First-principles data

Ga$_2$O$_3$ (amorphous), O atom (neighbours Ga at 1.86 Å (which has 5 O), Ga at 1.86 Å (5 O), Ga at 1.90 Å (5 O); H at 2.23 Å; 2.23 Å from the defect) at interstitial H (charge 0; as unbonded H; nearest metals Ga at 2.4 Å, Ga at 2.7 Å, Ga at 2.8 Å, Ga at 2.9 Å and Ga at 3.0 Å) by r2SCAN meta-GGA (remark: a learned potential made the glass; this form is never the stable one in HSE06) => ¹⁷O isotropic hfcc -47.2 MHz, smallest-magnitude principal component of the oxygen-17 hyperfine interaction -35.8 MHz, ¹⁷O hyperfine coupling A$_{yy}$ (intermediate-magnitude principal value) -35.9 MHz, oxygen-17 principal hyperfine parameter A of largest magnitude -69.8 MHz
a single N adatom on Cu(110) by transition-state theory on RPBE with r2SCAN+rVV10's prefactor (remark: the same calculation in r2SCAN+rVV10 missed its lab check on barriers) => single-path hopping rate in the most favourable direction at 25 °C 3.8e+07 s⁻¹, single-path hopping rate in the most favourable direction at 100 °C 4.4e+08 s⁻¹, single-path hopping rate in the most favourable direction at 250 °C 7.3e+09 s⁻¹, single-path hopping rate in the most favourable direction at 400 °C 3.4e+10 s⁻¹
rearranged bare monoclinic HfO$_2$(001) after adsorption of 0.9 HCl/nm², cell area 1.05 nm² by r2SCAN+rVV10 (remark: from a provisional projection) => ⟨ICOHP⟩ of intact O–Hf back bonds, before modification, surface O sites taking up 1 added H -6.89 eV, mean ICOHP per intact O–Hf back bond in the modified surface, surface O carrying 1 added H -4.35 eV
Co(CH$_2$CHCH$_2$)* → Co(CH$_2$CHCH)* + H* on Si-precovered Co/Si-terminated CoSi(100) (15.4 Si/nm²), A = 1.17 nm² by harmonic transition-state theory on r2SCAN+rVV10//rev-vdW-DF2 (remark: the same calculation in rev-vdW-DF2 missed its lab check on clean surfaces' barriers; the surface itself rearranges; the layer rearranges into a higher form than its reference, and a lower one may exist; the barrier may be too low, as DFT didn't follow the whole path; the slab's lower magnetic state isn't used) => log10 of the forward rate constant in s⁻¹ at 200 °C 0.4, log10 of the forward rate constant in s⁻¹ at 300 °C 2.6, log10 of the forward rate constant in s⁻¹ at 400 °C 4.1, log10 of the reverse rate constant in s⁻¹ at 300 °C, per site at unit coverages 0.7
R-stacked bilayer MoS$_2$ halfway between the AbA BcB and AbA CaC stackings, under +2% biaxial strain, stacking listed bottom to top, anions in uppercase by optB86b-vdW (remark: not checked against measurements; sensitive to the choice of valence shells) => relative energy with respect to AbA BcB stacking 16.75 meV per unit cell, interlayer gap Δz between the interfacial atomic planes 3.125 Å
Ta at a Σ = 13 (431)[$\bar{1}$11] symmetric tilt GB in body-centred cubic Mo, Mo-site substitution at the site of greatest compression, GB area per solute 1.01 nm² by r2SCAN meta-GGA (remark: this method missed its lab check) => solute segregation energy, referenced to a substitutional site in bulk Mo (negative values favour segregation) 0.48 eV
monoclinic ordered Hf$_{0.5}$Zr$_{0.5}$O$_2$ (space group Pc), oxygen–zirconium divacancy (V$_{O}$–V$_{Zr}$), polar orthorhombic polymorph, (001) planes occupied alternately by hafnium and zirconium, net charge -3, electron spin 1/2, at the oxygen position averaging 2.11 Å from 1 Hf and 2 Zr, symmetry close to C1 by PBEsol on HSE06 geometries => total spin population on the Hf atoms 0.33 electrons, total spin population on the O atoms 0.36 electrons, total spin population on the Zr atoms 0.31 electrons
clean GaN(11-20), reaction AlCH3(g) → AlCH3* (adsorption of a growth species), 1.14 nm² cell by r2SCAN+rVV10 => shortest bond from the adsorbed Al to the surface's N 1.88 Å, shortest bond from the adsorbed Al to the surface's Ga 2.54 Å, shortest bond from the adsorbed C to the surface's Ga 2.21 Å
C$_3$H$_6$NO$_2$⁻ binding to [Ru(H$_2$O)$_6$]³⁺ in water to give [Ru(C$_3$H$_6$NO$_2$)(H$_2$O)$_4$]²⁺ with release of 2 H$_2$O, ligand, in any protonation state: L-alaninate by ωB97M-V/SMD//B3LYP-D4 with 12 explicit outer waters (remark: this method missed its lab check; the method's mean absolute error on like measurements is 1.8 log units) => binding constant expressed as log10 K at 25 °C 15.9, Δ$_r$G° at 25 °C -90.8 kJ mol⁻¹
Cl at the coincidence interface of Cu(111) with C-terminated 3C-SiC(-1-1-1), one solute atom per 0.72 nm², matched at 13:9 surface cells, rotated by 13.9°, SiC strained by -1.4% and -1.4% by DFT (PBEsol) (remark: the same calculation in r2SCAN missed its lab check; an idealized interface, with no sites tried inside the SiC) => Rice-Wang embrittlement energy per solute atom, signed negative for embrittlers and positive for cohesion enhancers, solute ending up on the Cu fracture surface -2.83 eV
F on O's site in amorphous In-Zn oxide (In:Zn = 1:5), at an O site originally bonded to Zn at 2.00 Å, Zn at 2.11 Å, In at 2.15 Å, In at 2.21 Å, Fermi level at the conduction band minimum, against ½F2 and ½O2 by HSE06 (relaxed in HSE06) (remark: a learned potential made the glass; not checked against measurements; one site in one model) => formation energy in charge state +1 -1.51 eV, formation energy in charge state -1 0.03 eV
the aqueous equilibrium [Fe(CN)(H2O)5]²⁺ + CN⁻ ⇌ [Fe(CN)2(H2O)4]⁺ + H2O, ligand, in any protonation state: cyanide by r2SCAN-D4/SMD//B3LYP-D4 with no outer waters (remark: the same calculation in ωB97M-V/SMD missed its lab check; the method's mean absolute error on like measurements is 8.8 log units) => binding constant expressed as log10 K at 25 °C 12.8
atomic Si adsorbed on Al-terminated θ-CuAl2(001) by rev-vdW-DF2 (remark: this method missed its lab check) => formation energy ΔE$_f$ with respect to gaseous SiH$_4$ and H$_2$ -0.45 eV
Si$_2$Cl$_6$ on a Si(100)-(2×1) slab whose dimer atoms each carry one Cl, molecular adsorption, coverage 0.85 nm⁻² by r2SCAN+rVV10 => slab deformation energy 0.00 eV, molecular deformation energy on adsorption 0.07 eV, interaction energy of the strained adsorbate and surface in the distortion/interaction analysis -0.47 eV, nonlocal dispersion contribution to the adsorption energy -0.36 eV
cubic ordered ZnSe$_{0.25}$S$_{0.75}$ (space group P$\bar{4}$3m), Sb substitutional on Se, ordered alloy by r2SCAN with HSE06 band edges + a polaron self-interaction correction (remark: may be too deep; the host's gap may be too narrow; this method missed its lab check) => (0/-1) thermodynamic transition level above the valence band edge 1.41 eV, (0/-1) thermodynamic transition level below the conduction band edge 1.62 eV
gaseous Rh(PMe3), name: (trimethylphosphine)rhodium by binary-encounter-Bethe (BEB) theory on Hartree-Fock orbitals with an ωB97M-V threshold (remark: not checked against measurements; Hartree-Fock's electronic state may differ from DFT's) => k$_{iz}$ (Maxwellian, T$_e$ = 2 eV) 1.5e-15 m³/s, k$_{iz}$ (Maxwellian, T$_e$ = 3 eV) 7.3e-15 m³/s, k$_{iz}$ (Maxwellian, T$_e$ = 5 eV) 3.3e-14 m³/s, k$_{iz}$ (Maxwellian, T$_e$ = 10 eV) 1.4e-13 m³/s
cubic AlN (aluminum nitride) (space group F$\bar{4}$3m), Y on Al's site at the intrinsic stacking fault on (111), net charge 0, measured from its energy on the bulk site by PBEsol on rescaled r2SCAN geometries (VASP) (remark: not checked against measurements) => segregation energy in a hexagonally stacked layer 0.3 Å from the fault centre towards the cation face -0.053 eV, relative energy of the site in a hexagonally stacked layer 2.2 Å from the fault centre towards the anion-terminated face 0.040 eV, E$_{seg}$ (cubic stacking, 2.8 Å from the fault midplane toward the cation face) -0.129 eV
gas-phase dissociative electron attachment e⁻ + Si(O)Me → SiO⁻ + CH3 by PBE0-D3(BJ)//ωB97X-D3(BJ) (remark: not checked against measurements) => thermochemical threshold E$_{th}$(0 K) 0.89 eV
reaction Ru(CH2CHCHCH2)(PhEt)* → Ru(CH2CHCHCH2)* + PhEt* on Ru(0001) precovered with 1.3 PhEt per nm², 1.59 nm² cell, PhEt: ethylbenzene by rev-vdW-DF2 (remark: an earlier saddle may be higher) => length of the breaking Ru-C bond in the transition state 2.87 Å, magnitude of the TS imaginary frequency with the slab atoms held fixed 20 cm-1, total net Bader charge of the adsorbed species in the TS geometry -0.57 e, zero-point energy correction to the forward activation energy -0.03 eV
amorphous TiO$_2$ surface with an OH density of 4.1 nm⁻², MoOCl4 adsorbed, supercell area of 1.46 nm² by rev-vdW-DF2//r2SCAN+rVV10 (remark: not checked against measurements; one patch of a glass that a learned potential made) => molecular adsorption energy (negative if bound) -0.98 eV
a-In–Ga–Zn–O with cation ratio In:Ga:Zn = 2:2:1, O atom (bonded to 2 In and 2 Ga at 1.89 to 2.39 Å), no defects, quench #2 by LAK on r2SCAN geometries (remark: such values missed their lab check; a learned potential made the glass) => C_Q (e²qQ/h) of ¹⁷O 2.67 MHz
wurtzite CoO(0001) with 5.7 bridging OH per nm² (a model of cobalt's native oxide) versus amorphous SiO2 with 4.1 OH per nm², initial uptake of MoCl5 after the inhibitor acetic acid (100 Pa; a layer with a one-molecule gap in each cell wherever it stays), precursor supplied at 10 Pa by transition-state theory on r2SCAN+rVV10 (no better than guessing on published processes) (remark: this method missed its lab check on sticking probabilities; first steps on ideal surfaces, not a film's selectivity; one patch of a glass that a learned potential made; the slab has a lower form; this approach missed its lab check on selectivity; uptake on oxidised Co is rough) => decimal log of the ratio of uptake rates on oxidized Co and on SiO$_2$ at 250 °C 6.4
monoclinic WO$_3$ (tungsten trioxide) (space group P2$_1$/c), P substitutional on W, μ$_i$ = μ$_i$(pure element) for every species by rev-vdW-DF2 with HSE06 band edges (remark: not checked against measurements) => defect formation enthalpy with the Fermi energy at midgap 3.82 eV, thermodynamically stable charge state at E$_F$ = E$_{VBM}$ + E$_g$/2 2 e
the gas-phase ligand exchange Al(C2H5)3 + SiH2Cl2 → Al(C2H5)2Cl + SiH2ClCH2CH3 by PW6B95-D3(BJ)//ωB97X-D3(BJ) (remark: not checked against measurements) => enthalpy change from reactants to products at 298 K -95.9 kJ mol⁻¹
adsorbed AlClI on Al/Sc-terminated Al$_3$Sc(111) by rev-vdW-DF2 (remark: this method missed its lab check) => formation energy (reference phases: Al(s), HCl(g), HI(g), H$_2$(g)) -3.32 eV
wurtzite GaN co-doped with Ca (8.33% of cation sites) and Zr (8.33% of cation sites), stress-free, Ga$_{40}$Ca$_4$Zr$_4$N$_{48}$ SQS supercell, one configuration by DFT-LDA (remark: the same calculation in r2SCAN+rVV10 missed its lab check) => ε∞ (E ⊥ c) 6.11, high-frequency relative permittivity ε$_∞$ along c 6.30
bond-breaking step that turns adsorbed HCHO into adsorbed CH$_2$ plus oxygen adatom on Al/Ir-terminated IrAl(110) by harmonic transition-state theory on RPBE//rev-vdW-DF2 => log10 of the forward rate constant in s⁻¹ at 200 °C 8.0, log10 of the forward rate constant in s⁻¹ at 300 °C 8.9, log10 of the forward rate constant in s⁻¹ at 400 °C 9.6, log10 of the reverse rate constant in s⁻¹ at 300 °C, per site at unit coverages 5.4, common logarithm of the reaction probability per molecule striking the surface from the gas at 300 °C -4.3
free pair of neutral aluminum and antimony atoms, lowest-energy state found, with respect to the isolated atoms by scalar-relativistic CCSD(T) (remark: not checked against measurements) => V(r = 0.6 Å) 736.9 eV, V(r = 0.7 Å) 457.2 eV, V(r = 0.8 Å) 280.7 eV, V(r = 0.9 Å) 173.0 eV, V(r = 1 Å) 109.4 eV, V(r = 1.1 Å) 71.28 eV
gas-phase reaction Ti(NHMe)(NMe2)3 → TiH(NMe2)3 + HN=CH2 by ωB97M-V//PBE0-D3(BJ) (remark: not checked against measurements) => reaction enthalpy change, ΔH$_{rxn}$ (298 K) 191.5 kJ mol⁻¹, reaction free energy at 298 K and 1 bar 148 kJ mol⁻¹, reaction free energy at 500 K and 1 bar 116 kJ mol⁻¹, reaction free energy at 700 K and 1 bar 84 kJ mol⁻¹
gaseous YMe2(OH)⁺, doublet, cation of: hydroxodimethylyttrium by ωB97X-D3(BJ) => highest Hirshfeld spin population on one methyl ligand 0.85, Hirshfeld spin density on the hydroxide ligand 0.00
rupture of the boron–oxygen bond of B(OH)$_2$–OSi(OH)$_3$, a molecular model of borosilicate glass, through H$_3$O⁺-mediated acid hydrolysis in water, 1 further explicit water, etchant at 1 mol/L, associative path by ωB97M-V/SMD//B3LYP-D4 (remark: this method missed its lab check; with so few waters the separated reactants lie too high, so the etchant seems too reactive) => gas-phase electronic energy term in the Gibbs free energy barrier ΔG‡ at 25 °C -72.8 kJ mol⁻¹, continuum solvation correction ΔΔG_solv to the free-energy barrier at 25 °C 92.3 kJ mol⁻¹, zero-point vibrational energy (ZPVE) contribution to the Gibbs energy of activation at 25 °C 6.0 kJ mol⁻¹, thermal enthalpy contribution to ΔG‡ at 25 °C -2.5 kJ mol⁻¹, -TΔS term in the Gibbs free energy barrier at 25 °C 50.6 kJ mol⁻¹
removal of one iodine atom from an isolated SiBr$_2$I molecule to leave SiBr$_2$ by PBE0-D3(BJ)//ωB97X-D3(BJ) (remark: not checked against measurements) => dissociation energy at 0 K 1.66 eV